* hexagonal titanium nitride (space group P-6m2, hexagonal): r2SCAN meta-GGA (remark: without LO-TO splitting) maximum zone-center phonon frequency (no LO-TO splitting) 484 cm⁻¹
* monoclinic Cu<sub>2</sub>MnSnSSe<sub>3</sub> (space group Cm, monoclinic): DFT (PBEsol) (remark: without LO-TO splitting) maximum zone-center phonon frequency (no LO-TO splitting) 308 cm⁻¹
* rhombohedral ordered SnS<sub>0.25</sub>Te<sub>0.75</sub> (space group R-3m, rhombohedral), +1% uniaxial strain along [11-20]: DFT (PBEsol) (remark: without LO-TO splitting) maximum zone-center phonon frequency (no LO-TO splitting) 183 cm⁻¹
* wurtzite beryllium oxide (space group P6<sub>3</sub>mc, hexagonal): r2SCAN meta-GGA (remark: without LO-TO splitting) maximum zone-center phonon frequency (no LO-TO splitting) 897 cm⁻¹; vs experiment: highest zone-centre phonon 1097 cm⁻¹ (bromellite, Raman)
* hexagonal Sc<sub>2</sub>TiB<sub>6</sub> (space group P6/mmm, hexagonal): PET-OMAD-S (machine-learned potential) (remark: without LO-TO splitting) maximum zone-center phonon frequency (no LO-TO splitting) 852 cm⁻¹
* tetragonal In<sub>4</sub>SnSb (space group P4mm, tetragonal): r2SCAN meta-GGA (remark: without LO-TO splitting) maximum zone-center phonon frequency (no LO-TO splitting) 123 cm⁻¹
* rhombohedral ZnSc<sub>2</sub>O (space group R3m, rhombohedral), on the lattice of MgSc2O: HSE06 hybrid DFT (remark: without LO-TO splitting) maximum zone-center phonon frequency (no LO-TO splitting) 371 cm⁻¹
* Lu2Mg (space group P63/mmc): DFT (PBEsol) (remark: without LO-TO splitting) maximum zone-center phonon frequency (no LO-TO splitting) 246 cm⁻¹